Simulation summary

Compound	Symmetry	System	Functional	Remark	Result
beta-silicon nitride	-	interstitial O, q = -2, defect density 1×10²⁰ cm⁻³, without phonon-carrier scattering, orientational average	HSE06 (partly with r2SCAN force constants) + T-matrix and Boltzmann transport	the same calculation in r2SCAN missed its lab check on dopants that give free carriers; the defect's scattering is probably a little low; this method makes the pure crystal's conductivity far too high; a defect's relative effect may be much too large	lattice thermal conductivity reduction at room temperature 45 %
Ir (single atom) / free-standing pristine 1L InSe	-	-	RPBE on r2SCAN+rVV10 geometries	the same calculation in r2SCAN+rVV10 missed its lab check	E_b at the lowest-energy site, relative to the free atom (positive = bound) 4.55 eV; relative energy of the permeation transition state (reference: isolated atom) -2.78 eV
bare W(110)	-	reaction Hf(NMe2)4 → C8H23HfN4* + H* (by C-H scission; Hf(NMe2)4 = tetrakis(dimethylamido)hafnium) at a full inhibitor layer of butyl(dimethylamino)dimethylsilane (bound by SiMe2(nBu)(NMe2) → SiC8H20N* + ½ H2; 2.0 per nm²), 1.48 nm² cell	r2SCAN+rVV10	an unconfirmed saddle; the inhibitors move aside, over an unknown barrier	r‡(C–H) for the reacting atoms 1.61 Å; r‡(H–W) for the reacting atoms 1.83 Å; r‡(C–W) for the reacting atoms 2.56 Å
the gas-phase dissociative ionization e⁻ + GaMe(NMe2) → GaMe⁺ + NMe2 + 2 e⁻	-	-	PBE0-D3(BJ)//ωB97X-D3(BJ)	not checked against measurements	E_th (thermochemical, 0 K) 9.26 eV
NiAl	Pm-3m	Al on Ni's site paired with one Ni vacancy	RPBE	the same calculation in r2SCAN missed its lab check on diffusion in compounds	migration barrier E_m 2.09 eV; Q (formation plus migration), stoichiometric crystal at 300 °C 4.61 eV
hydroxylated m-HfO2(-111) with terminal and bridging OH coverages of 2.3 and 2.3 nm⁻²	-	I atom (in HfI2; bonded to Hf, and to Hf of the surface; accepting an H bond from O) of the adsorbed product of the step O-H* + O-HfI3* → (O)2HfI2* + HI (earlier: HfI4 binds at O-H and loses I as HI), adsorbate coverage of 0.76 per nm²	PBEsol ΔSCF on r2SCAN+rVV10 geometries	not checked against measurements; the product may have lower forms	I 3d5/2 XPS chemical shift referenced to the I atom bonded to Hf in the free HfI4 molecule -2.20 eV
K–Bi pair (neutral atoms, isolated)	-	most stable electronic state found, E = 0 for the dissociated atoms	scalar-relativistic ωB97M-V	not checked against measurements	interaction potential at an internuclear distance of 0.3 Å 9062.7 eV; interaction potential at an internuclear distance of 0.35 Å 6115.3 eV; interaction potential at an internuclear distance of 0.4 Å 4236.8 eV; interaction potential at an internuclear distance of 0.45 Å 3013.9 eV; interaction potential at an internuclear distance of 0.5 Å 2208.4 eV; interaction potential at an internuclear distance of 0.6 Å 1267.4 eV
He–Bi pair (neutral atoms, isolated)	-	lowest electronic state found, positive when Bi carries the partial positive charge	scalar-relativistic r2SCAN	-	μ at 0.35 Å separation -0.38 D; μ at 0.4 Å separation -0.36 D; μ at 0.45 Å separation -0.37 D; μ at 0.5 Å separation -0.46 D; μ at 0.6 Å separation -0.91 D; μ at 0.7 Å separation -1.55 D
beryllium-doped wurtzite Zn0.67Mg0.33O (16.7% of cation sites)	-	unstressed, disorder represented by a single Zn24Mg16Be8O48 quasirandom cell	r2SCAN+rVV10	-	ECN(Zn) 4.0; average bond length l_av of Zn 1.966 Å; ECN(Mg) 4.0; average bond length l_av of Mg 1.951 Å; ECN(Be) 3.9; average bond length l_av of Be 1.700 Å
bare WC(0001), ending in W	-	MoOCl4 adsorbed, 0.88 nm² of surface per supercell	transition-state theory on r2SCAN+rVV10	not checked against measurements	Arrhenius activation energy E_a,des for desorption of the intact molecule, T = 250 °C 3.72 eV; log₁₀ of the Arrhenius prefactor for desorption of the intact molecule, in s⁻¹, at 250 °C 17.0; 150 °C rate constant for desorption as the intact molecule, as log10(k/s⁻¹) -27.3; 250 °C rate constant for desorption as the intact molecule, as log10(k/s⁻¹) -18.8; 350 °C rate constant for desorption as the intact molecule, as log10(k/s⁻¹) -13.1; 450 °C rate constant for desorption as the intact molecule, as log10(k/s⁻¹) -8.9
stack of MoSe2, MoSe2 and WSe2 (bottom to top) in AbA BcB CaC stacking	-	stacking listed bottom to top, anions in uppercase, layers strained to a common in-plane lattice constant	r2SCAN+rVV10	not checked against measurements	a-axis lattice constant 3.303 Å; biaxial strain ε applied to the MoSe2 layer 0.01 %; biaxial strain ε applied to the WSe2 layer -0.02 %; areal binding energy per interlayer interface 21.57 meV/Å^2; electrostatic potential offset between vacuum plateaus (top minus bottom) -62.0 mV; out-of-plane 2D polarization (positive upward) -0.549 pC/m
amorphous In-Ga-Zn-O (In:Ga:Zn = 1:1:2)	-	O atom (bonded to 2 In and 1 Zn; 3.69 Å from the defect) at an O vacancy holding one H (charge -1; as H on metal; the missing O was bonded to 1 Ga and 2 Zn; nearest metals Zn at 1.6 Å, Zn at 1.9 Å, Ga at 2.0 Å, Zn at 2.9 Å and Ga at 3.3 Å)	r2SCAN	such values missed their lab check; a learned potential made the glass; it may ionize in a larger cell; metals trap two of the electrons, and in HSE06 such forms are almost never as stable as charge +1	C_Q (e²qQ/h) of ¹⁷O 4.81 MHz; quadrupole asymmetry parameter η 0.58
the reaction CoHCl* + H* → CoCl* + H2* on Al/Co-terminated CoAl(110)	-	-	RPBE//rev-vdW-DF2	this method puts whole depositions too far uphill; the program warned about an electronic state	reaction energy for separately adsorbed reactants and products 0.86 eV
the gas-phase ligand exchange AlF3 + SiH2I2 → AlF2I + SiH2FI	-	-	transition-state theory with Eckart tunneling on PBE0-D3(BJ)//ωB97X-D3(BJ)	not checked against measurements; overstated, as the saddle lies below the reactants	log10(k_∞/cm³ molecule⁻¹ s⁻¹) at 100 °C -13.5; log10(k_∞/cm³ molecule⁻¹ s⁻¹) at 200 °C -13.7; log10(k_∞/cm³ molecule⁻¹ s⁻¹) at 300 °C -13.8; log10(k_∞/cm³ molecule⁻¹ s⁻¹) at 400 °C -13.8
gas-phase reaction HfCl4 + Si(OH)2(OSiH3)2 → Hf(OSi(OH)(OSiH3)2)Cl3 + HCl	-	second reactant: a molecular model of a geminal silanol; surface modeled: silica	r2SCAN-D4//ωB97X-D3(BJ)	not checked against measurements; the saddle lies below the separated products; another of the model's groups binds in the highest saddle, which may lie too low	enthalpy of activation at 298 K (singlet pathway, from separated reactants) -28.9 kJ/mol
Co(EtCp)2 adsorbed on Co(0001)	-	-	optB88-vdW//rev-vdW-DF2	the same calculation in rev-vdW-DF2 missed its lab check on binding energies	ΔG_ads (harmonic approximation, 200 °C, 10 Pa) -0.32 eV; ΔG_ads (harmonic approximation, 300 °C, 10 Pa) -0.01 eV; ΔG_ads (harmonic approximation, 400 °C, 10 Pa) 0.30 eV
a-SiO2 slab with 4.1 surface OH per nm²	-	reaction [C4H10O2Si]H* + MoO2Cl2 → [C4H10O2Si]MoO2Cl* + HCl at a full inhibitor layer of butyltrihydroxysilane (bound by Si(nBu)(OH)3 + H* → SiC4H11O2* + H2O; 2.8 per nm²), 1.45 nm² surface unit cell, gas-phase pressure of 10 Pa	transition-state theory on optB88-vdW//r2SCAN+rVV10	not checked against measurements; one patch of a glass that a learned potential made; the slab has a lower form; with estimated vibrations	log₁₀ of the net reaction rate per surface site (s⁻¹) at 250 °C, side reactions ignored 2.5; log₁₀ of the net reaction rate per surface site (s⁻¹) at 400 °C, side reactions ignored 1.7; log₁₀ of the net reaction rate per surface site (s⁻¹) at 550 °C, side reactions ignored 1.2
pristine Si(001)(2×1)	-	band of the antisymmetric C-H stretch of CH3 bonded to Si (2 modes per cell) at the reacting site after the step SiH3CH3(g) → SiH2CH3* + H* (at the two atoms of one dimer (bare Si and bare Ge)), computational cell 2.4 nm² in area	PBEsol	the product may have lower forms	average length of the stretching bonds 1.103 Å
the reaction Cu(hfac)(vtms)* → Cu(vtms)* + hfac* on Al-terminated θ-CuAl2(001) precovered with 15.9 Al per nm²	-	1.83 nm² cell, hfac: hexafluoroacetylacetonate, vtms: vinyltrimethylsilane, SiC5H12	rev-vdW-DF2	this method missed its lab check on clean surfaces' barriers; the saddle has no imaginary mode on a rigid slab; the surface itself rearranges	transition-state energy relative to the gas-phase reactant -2.87 eV; coverage-induced shift of the transition-state energy from its clean-surface value, both relative to the gas phase 0.36 eV
gas-phase CFBrI fragmenting into CBrI and atomic fluorine	-	-	CCSD(T)//ωB97X-D3(BJ)	not checked against measurements	ΔE_diss(0 K) 4.16 eV
hydroxylated m-ZrO2(-111) surface (4.5 bridging OH/nm²)	-	HfI4 adsorbed, 1.33 nm² surface unit cell, gas-phase pressure of 10 Pa	transition-state theory on ωB97M-V//r2SCAN+rVV10	not checked against measurements; includes a rearrangement of the surface	base-10 logarithm of the equilibrium fractional coverage of the intact adsorbate at 250 °C, without reactions 0.0
gas-phase reaction WOCl4(NH3) → WOCl4 + NH3	-	-	ωB97M(2)//PBE0-D3(BJ)	this method missed its lab check	bond dissociation enthalpy (BDE) at 298 K 98.0 kJ/mol
amorphous Al2O3 with 7.2 OH per nm²	-	bis(ethylcyclopentadienyl)ruthenium adsorbed on a full inhibitor layer of (dimethylamino)trimethylsilane (bound by SiMe3(NMe2) + H* → SiC3H9* + C2H7N; 2.7 per nm²), 1.11 nm² cell	transition-state theory on optB88-vdW//r2SCAN+rVV10	not checked against measurements; one patch of a glass that a learned potential made; the slab has a lower form; with estimated vibrations	Arrhenius activation energy E_a,des for desorption of the intact molecule, T = 250 °C 0.94 eV; 150 °C rate constant for desorption as the intact molecule, as log10(k/s⁻¹) 7.0; 250 °C rate constant for desorption as the intact molecule, as log10(k/s⁻¹) 9.2; 350 °C rate constant for desorption as the intact molecule, as log10(k/s⁻¹) 10.6
gas-phase ion-pair formation e⁻ + Al(vinyl)Cl → AlCl⁻ + C2H3⁺ + e⁻	-	-	PBE0-D3(BJ)//ωB97X-D3(BJ)	not checked against measurements	E_th (thermochemical, 0 K) 10.31 eV
amorphous In-Ga-Zn oxide (In:Ga:Zn = 1:1:4)	-	In atom (bonded to 4 O; to 5 O without the defect; 2.41 Å from the defect) at an O vacancy (charge 0; the missing O was bonded to 1 In, 1 Ga and 2 Zn; nearest metals Ga at 1.6 Å, Zn at 1.7 Å, In at 2.4 Å, Zn at 2.6 Å and Zn at 3.3 Å)	LAK on r2SCAN geometries	such values missed their lab check, which had only other elements; a learned potential made the glass	¹¹⁵In quadrupolar coupling constant C_Q -200 MHz
rutile tin dioxide	-	Al incorporated on the Sn sublattice, -1 charge state, 1 × 10²⁰ defects per cm³, excluding phonon scattering by free carriers	HSE06 (partly with r2SCAN force constants) + T-matrix and Boltzmann transport	the same calculation in r2SCAN missed its lab check on dopants that give free carriers; the defect's scattering is probably a little low	300 K lattice thermal conductivity k_⊥c 34.4 W/(m K); phonon thermal conductivity parallel to the c-axis at room temperature 49.3 W/(m K)
amorphous Si2N2O with surface coverages of 1.7 nm⁻² for NH2, 3.4 nm⁻² for OH and 3.4 nm⁻² for NH	-	reaction AsH3 → AsH2* + H* (with the H going to the surface's N or O, opening one of the surface's Si-N bonds), 1.18 nm² of surface per supercell	r2SCAN+rVV10	this method missed its lab check on barriers; its edge-sharing tetrahedra may be unusually reactive; one patch of a glass that a learned potential made; the slab has a lower form	barrier height measured from the adsorbed state 1.76 eV; transition-state energy relative to the separated reactants 1.43 eV
silicon oxidation by aqueous Br2 in the cluster approximation (Si-Si bond of Si(SiH3)2(OH)-SiH3)	-	one-step oxidation pathway at c_etchant = 1 M, model with 3 additional explicit H₂O	PBE0-D3(BJ)/SMD//B3LYP-D4	this method missed its lab check; the change with temperature is unreliable	log10(k_Eyring/s⁻¹) per bond at 80 °C with 1 mol/L etchant 3.5
indium gallium zinc oxide	R3m	B incorporated on the In sublattice, ordered structural model, 1×10²⁰ neutral defects per cm³, boron displaced from the lattice site on relaxation, like an interstitial with an adjacent vacancy	HSE06 (partly with r2SCAN force constants) + T-matrix and Boltzmann transport	the same calculation in r2SCAN missed its lab check; the real, disordered material conducts heat much less well	mode-averaged phonon scattering rate at 0.5 THz due solely to defect-induced mass disorder 0.011 ns⁻¹; mode-averaged phonon scattering rate at 1 THz due solely to defect-induced mass disorder 0.17 ns⁻¹; mode-averaged phonon scattering rate at 1.5 THz due solely to defect-induced mass disorder 0.81 ns⁻¹; mode-averaged phonon scattering rate at 2 THz due solely to defect-induced mass disorder 1.9 ns⁻¹; mode-averaged phonon scattering rate at 3 THz due solely to defect-induced mass disorder 12 ns⁻¹; mode-averaged phonon scattering rate at 4 THz due solely to defect-induced mass disorder 30 ns⁻¹
ordered Hf0.5Zr0.5O2	Pc	Al incorporated on the Hf sublattice, polar orthorhombic phase, Hf and Zr in alternate (001) planes, charge 0, spin 1/2, about C1 symmetry, nucleus: Al with 6 O at 1.90 to 2.00 Å, part of the defect, 1.97 Å from the atom with the most spin	DD-PBE0 on HSE06 geometries	a lower, rearranged state exists	²⁷Al C_Q 3.21 MHz; spin density integrated over the atom's Voronoi cell -0.008 electrons
rearranged SnO(OH)⁺ → Sn(OH) + O⁺ (gas phase)	-	-	ωB97M-V//ωB97X-D3(BJ)	not checked against measurements	ΔE_diss(0 K) 8.58 eV
gas-phase dissociative electron attachment e⁻ + WF5(NEtMe) → WF5⁻ + NEtMe	-	-	B2GP-PLYP-D3(BJ)//ωB97X-D3(BJ)	not checked against measurements	E_th (thermochemical, 0 K) 1.07 eV